Computed values

V2W (Fd-3m), Mo substituting for V, 1 in 16 | SCAN+rVV10 (remark: doubtful: it includes the strain energy of another functional's geometry) | substitution energy 0.55 eV